Simulation summary

| compound | space group | case | method | r.m.s. atomic displacement √⟨u²⟩ relative to the lattice sites [Å] | max. principal strain vs. ideal crystal of equal volume, any cell, ±2 % points [%] |
|---|---|---|---|---|---|
| W | Im-3m | randomly placed Cu atoms on W sites, 6.0 per 100 lattice sites | GGA-PBEsol | 0.03 | 0.1 |